DFT results

[DFT-r2SCAN] ordered Hf0.5Zr0.5O2 in Pc, #7, Si-Ga pair (Si(Hf)–Ga(Hf)), polar orthorhombic phase, Hf and Zr in alternate (001) planes, charge -1, C1 symmetry, local vibrational mode: the highest of 3, mainly a stretch of O-Si: fractional contribution to the kinetic energy of the mode from one oxygen atom located 1.64 Å from the defect silicon = 0.50, KE(defect Si)/KE(mode) = 0.35, fractional contribution to the kinetic energy of the mode from one oxygen atom located 1.66 Å from the defect silicon = 0.06
[DFT-r2SCAN] ZB gallium monoarsenide, Li-Be pair (Li(i)–Be(Ga)), charge 0, C3v symmetry, local vibrational mode: the 4th highest of 4 (remark: may depend on the cell's size and k-points): KE(defect Li)/KE(mode) = 0.70, fraction of the mode's kinetic energy on a Ga atom 2.60 Å from the defect's Li atom (largest fraction among 3 such atoms) = 0.05, squared amplitude of the normalized mass-weighted eigenvector on a Ga atom 2.60 Å from the defect Li, 2nd largest of 3 such values = 0.05, fraction of the mode's kinetic energy on a Ga atom 2.60 Å from the defect's Li atom (3rd largest fraction among 3 such atoms) = 0.05, KE(defect Be)/KE(mode) = 0.04, fractional contribution to the kinetic energy of the mode from one arsenic atom located 2.24 Å from the defect beryllium = 0.03